Calculated properties

1. Al7BN8 [Cm], Li_Al, ordered alloy, Wyckoff position 4b, coordinated by 4 N at an average distance of 1.90 Å: DD-RSH-CAM (remark: this charge state isn't settled) nearest-neighbour Li–N distance, charge state -2 1.94 Å, Δr(Li) from the lattice site, q = -2 0.09 Å